Calculated properties

## non-crystalline SiO₂ with 4.1 surface OH groups per square nanometer, reaction O-[C3H9Si]* + MoF6 → O-MoF5* + [C3H9Si]F at a full inhibitor layer of (dimethylamino)trimethylsilane (bound by SiMe3(NMe2) + H* → SiC3H9* + C2H7N; 2.8 per nm²), 1.45 nm² slab cell, gas phase at 10 Pa
transition-state theory on rev-vdW-DF2//r²SCAN+rVV10 results
remark: not checked against measurements; one patch of a glass that a learned potential made; the slab has a lower form; with estimated vibrations
Arrhenius activation energy of the surface reaction starting from the adsorbed state at 400 °C: 1.94 eV
log10 of the forward rate constant from the adsorbed state (s⁻¹) at 400 °C: -2.2
log10(k_−1/s⁻¹) for the reverse step at 400 °C: -1.1
log10 of the probability of reaction per gas-surface collision at 400 °C: -16.5